First-principles data

rev-vdW-DF2 gives the band of the Al-O stretch of OH bonded to two Al and Hf (mixed with the motion of the slab's own bonds; antisymmetric Al-O stretch of OH bonded to two Al; the lower in wavenumber of 2 such; one mode per cell) at the reacting site before the step O-H* + (O)2HfCl2* → (O)3HfCl* + HCl (earlier: HfCl4 binds at O-H and loses Cl as HCl, then the grafted group loses Cl as HCl to another O-H) on hydroxylated α-Al2O3(0001), with 15.3 bridging OH per nm² (1.4 nm² cell) (remark: not checked against measurements; less sure, as it couples to atoms that were held) an integrated IR absorption intensity per cell, polarised along the surface normal of 0.0 km/mol.

rev-vdW-DF2 gives the band of the bend of NH bonded to three Hf (the higher in wavenumber of 2 such; one mode per cell) at the reacting site after the step N-H* + HfCl4 → N-HfCl3* + HCl on monoclinic HfO$_2$(001) after amination, bearing bridging NH$_2$ at 3.8 nm⁻² and bridging OH at 3.8 nm⁻² (1.1 nm² surface cell) (remark: not checked against measurements; the product may have lower forms) an integrated IR absorption intensity per cell, polarised along the surface normal of 32 km/mol.

rev-vdW-DF2 gives the band of the bend of OH bonded to Si (mixed with the motion of the slab's own bonds; one mode per cell) at the reacting site before the step O-HfCl3* + H → O-HfCl2* + HCl (earlier: HfCl4 binds at O-H and loses Cl as HCl) on α-cristobalite SiO$_2$(101) slab bearing 4.9 single silanols (≡Si-OH) per square nanometer of surface (1.6 nm² surface cell) (remark: not checked against measurements; less sure, as it couples to atoms that were held) an integrated IR absorption intensity per cell, polarised along the surface normal of 39 km/mol.

r2SCAN+rVV10 gives the band of the symmetric C-H stretch of CH3 bonded to Al (one mode per cell) at the reacting site after the step AlMe2* → AlMe* + Me* (earlier: AlMe3 monomer dissociates at its bond to Me) on clean amorphous InGaZnO$_4$ surface (1.2 nm² surface cell) (remark: not checked against measurements; one small patch, and a learned potential made the glass; the product may have lower forms) an integrated IR absorption intensity per cell, polarised along the surface normal of 0.5 km/mol.

rev-vdW-DF2 predicts that the band of the bend of CH bonded to two C (mixed with the skeletal bend at C bonded to two C and Si; the 8th highest in wavenumber of 9 such; one mode per cell) at the reacting site after the step Si-H* + SiPh(OMe)3 → Si-SiPh(OMe)2* + MeOH on Si(100)-(2×1), with one H on each dimer atom (1.2 nm² cell) (remark: not checked against measurements; the product may have lower forms) has an integrated IR absorption intensity per cell, polarised along the surface normal of 1.0 km/mol.

PBEsol predicts that the band of the bend of OH bonded to two Ir (2 modes per cell) at the reacting site before the step OH* → O* + H* (earlier: OH is adsorbed alone) on bare Ir(111) (1.0 nm² cell) (remark: not checked against measurements) has an integrated IR absorption intensity per cell, polarised along the surface normal of 63 km/mol.

PBEsol predicts that the band of the antisymmetric Si-C stretch of CH3 bonded to Si (mixed with the rock of CH3 bonded to Si; 2 modes per cell) at the reacting site after the step N-H* + SiMe3Cl → N-SiMe3* + HCl on NH$_2$/NH-terminated β-Si$_3$N$_4$(0001) (6.0 NH$_2$ nm⁻², 6.0 NH nm⁻²) (1.5 nm² surface cell) (remark: not checked against measurements; the product may have lower forms; less sure, as it couples to atoms that were held; rough, from few k-points) has a sum of the two in-plane components of the infrared intensity per cell of 140 km/mol.

r2SCAN+rVV10 gives the band of the rock of NH2 bonded to Al and Hf (mixed with the antisymmetric Al-N stretch of NH bonded to three Al; one mode per cell) at the reacting site after the step N-H* + N-Hf(NH2)3* → (N)2Hf(NH2)2* + NH3 (earlier: HfCl4 binds at N-H and loses Cl as HCl, then NH3 replaces the grafted group's Cl with NH2, releasing HCl (three times)) on AlN(10-10) surface with each top-layer Al capped by one NH$_2$ and each top-layer N by one H (0.9 nm² surface cell) (remark: not checked against measurements; the product may have lower forms) an integrated IR absorption intensity per cell, polarised along the surface normal of 0.0 km/mol.

PBEsol gives the band of the rock of CH3 bonded to Si (mixed with the antisymmetric Si-C stretch of CH3 bonded to Si; the lower in wavenumber of 2 such; 2 modes per cell) at the reacting site after the step O-H* + SiMe3(NMe2) → O-SiMe3* + HNMe2 on hexagonal La$_2$O$_3$(0001) hydroxylated to 10.0 OH groups per nm² (1.2 nm² surface cell) (remark: not checked against measurements; one of several forms of this termination; the product may have lower forms; rough, from few k-points) a sum of the two in-plane components of the infrared intensity per cell of 73 km/mol.

r2SCAN+rVV10 predicts that the band of the symmetric C-H stretch of CH3 bonded to three Mo (one mode per cell) at the reacting site after the step AlMe2(OiPr) → AlMe(OiPr)* + Me* on clean Mo(110) (1.1 nm² surface cell) (remark: not checked against measurements; the product may have lower forms) has an integrated IR absorption intensity per cell, polarised along the surface normal of 0.4 km/mol.